According to r2SCAN+D3(BJ)-ATM, SrZnSn2(110) surface (P21/m, #11) (9.8 Å thick film) (remark: doubtful: the cells may differ in a second way, such as a distortion that only some of them made, so their differences needn't come from the stated change) has an electronic DOS in a window of about ±0.2 eV centered on the Fermi energy of 0.334 states/eV per atom.
According to r2SCAN, a slab model of the (001) surface of ZrGe3 (ca. 10 Å thick, outermost zirconium exchanged for hafnium) (remark: doubtful) has an electronic DOS in a window of about ±0.2 eV centered on the Fermi energy of 0.367 states/eV per atom.
At the HSE06 level, an Al atom occupying a B lattice site (3-fold site) in YNiB4 (I4/mmm, #139) (1 out of 16) shows an electronic DOS in a window of about ±0.4 eV centered on the Fermi energy of 0.205 states/eV per atom.
According to AM05, Cs2SnBr4I2 (I4/mmm, #139) (remark: doubtful: it includes the strain energy of another functional's geometry) has a formation enthalpy of -1.4 eV/atom.
At the HSE06 level, V3W(110) surface (Fm-3m, #225) (10.6 Å thick film) shows a calculated E_gap of 0.0 eV.
At the PBEsol level, Ag substituting for Ca in CaTi2O4 (Cmcm) (1 in 6) shows an electronic DOS in a window of about ±0.4 eV centered on the Fermi energy of 0.401 states/eV per atom.
At the PBEsol level, TiCoAl2(11-20) surface (R-3m, #166) (8.3 Å thick film) shows a net magnetization of 0.3 Bohr magnetons per atom.
At the HSE12s level, Fe3B(010) surface (Pnma, #62) (6.5 Å thick film) shows a net magnetization of 2.2 Bohr magnetons per atom.
According to PBEsol+DMFT, a neutral missing Ca atom in double perovskite Ca2FeSbO6 (supercell of 40 atoms) (remark: not the ground state) has a highest long-lived on-site d-electron moment in the paramagnetic (PM) phase of 4.665 μ_B and a largest instantaneous d-shell magnetic moment of 4.697 μ_B.
At the MACE-MPA-0 (machine-learned potential) level, MgHg2Hf3Ti3Ag3 (Cmm2, #35) shows a speed of sound (shear waves, polycrystal) of 1.866 km s⁻¹ and a Debye temperature derived from elastic moduli of 230.7 K.
According to HISS+SOC, Ta3MoGa2C2(11-20) surface (P3m1, #156) (4.6 Å thick film) (remark: doubtful: it includes the strain energy of another functional's geometry) has a surface energy of 2.7 J/m2.
At the r2SCAN+SOC level, Au6CuAl2(001) surface (Fmmm, #69) (18.6 Å thick film) (remark: doubtful: it includes the strain energy of another functional's geometry) shows a surface energy of 1.1 J/m2.
According to PBEsol+DMFT, a Hf atom occupying a Cu lattice site in La2CuO4 (Cmce, #64) (1 out of 4) has a highest long-lived on-site d-electron moment in the paramagnetic (PM) phase of 0.005 μ_B and a largest instantaneous d-shell magnetic moment of 0.251 μ_B.
According to PET-MAD-S 1.6 (machine-learned potential), Cd2SnPbP4 (I-4, #82) has a Hill shear modulus of 24.95 GPa, a Young's modulus (Voigt–Reuss–Hill average) of 65.65 GPa, a max. Γ phonon freq. (computed cell) of 324.8 1/cm, a mixing energy relative to CdSnP2 and CdPbP2 in the I-42d structure of 0.735 meV atom⁻¹, a Hill-averaged Poisson ratio of 0.316 and a longitudinal wave velocity of the polycrystalline aggregate of 4.166 km s⁻¹.
At the M08-SO level, Ba3ZnN2O (P4/mmm, #123) shows a calculated maximum gap around the Fermi energy of 3.101 eV and a calculated energy gap between occupied and unoccupied states of 3.101 eV.
According to HISS, the (010) surface of In5P2As2Sb (Cm) (6.5 Å film) has a calculated E_gap of 1.2 eV.
At the r2SCAN level, Zr5RuSb3 (P63/mcm, #193) shows an a of 8.694 angstrom and a lattice parameter c of 5.863 angstrom.
According to PBEsol, a neutral missing Ag atom in Pd4Ag2Cu3 (C2/m, #12) (supercell of 36 atoms) has an electronic DOS in a window of about ±0.4 eV centered on the Fermi energy of 0.639 states/eV per atom.
According to r2SCAN, the (110) surface of Ti3TaIn2 (P4/mmm) (4.6 Å film) has a surface energy of 1.7 J/m2.
At the HSE06 level, Ga4AlAsSb4 (Cm, #8) shows a calculated minimum vertical band gap of 0.862 eV.
At the r2SCAN+SOC level, CaPtGa (P-6m2) shows an electronic DOS in a window of about ±0.4 eV centered on the Fermi energy of 0.524 states/eV per atom.
At the optB88-vdW level, Pt2Ag3 (R-3m) shows an electronic DOS in a window of about ±0.2 eV centered on the Fermi energy of 0.380 states/eV per atom.
At the HSE06 level, a neutral Ti-on-Hf antisite in HfTiN2 (R-3m) (28-atom cell) shows an electronic DOS in a window of about ±0.4 eV centered on the Fermi energy of 0.338 states/eV per atom.
According to r2SCAN+SOC, a neutral B-on-vanadium antisite defect in TaVB3 (Cmcm, #63) (pure-element reservoirs, 50-atom supercell) (remark: doubtful: it includes the strain energy of another functional's geometry) has a defect formation energy of 4.9 eV.
At the HSE06 level, KNa2YBr6 (R3, #146) shows a V/N of 34 Å^3/atom.
At the HSE06 level, a slab model of the (100) surface of TiTaSi (ca. 11 Å thick, in the ordered crystal's own setting, outermost Ti sites occupied by Hf) shows an electronic DOS in a window of about ±0.2 eV centered on the Fermi energy of 0.530 states/eV per atom.
According to PBEsol, SrPdAuSn2 (P4/nmm, #129) has a formation enthalpy of -0.7 eV/atom.
At the HSE06 level, an O atom occupying a Cl lattice site (site 4 of 4) in Li3CuCl4 (R3m, #160) (1 out of 16) (remark: doubtful: it includes the strain energy of another functional's geometry) shows a substitution energy E_sub of 1.5 eV.
At the optB88-vdW level, an I atom occupying a Se lattice site (site 3 of 4) in Mo3ReS4Se4 (P3m1, #156) (1 out of 12) (remark: doubtful: it includes the strain energy of another functional's geometry) shows a substitution energy E_sub of 1.5 eV.
In the lab, undoped WO3 (P21/c) shows a band gap of 2.62 eV. At the r2SCAN level, a vanadium atom occupying a W lattice site in orthorhombic WO3 (Pbcn, #60) (1 out of 8) shows a calculated maximum gap around the Fermi energy of 1.527 eV and a calculated energy gap between occupied and unoccupied states of 0.000 eV.
According to PBEsol, Ta6NbCo6 (R-3m, #166) has a V/N of 14 Å^3/atom.
According to PBEsol, Mg2OsRuO8 (P2) has an electronic DOS in a window of about ±0.4 eV centered on the Fermi energy of 0.496 states/eV per atom, a degree of spin polarisation around EF of -0.36 %, a maximum local spin moment of 0.777 μ_B and a mixing energy relative to MgRuO4 and MgOsO4 in the P2/c structure of -19.06 meV atom⁻¹.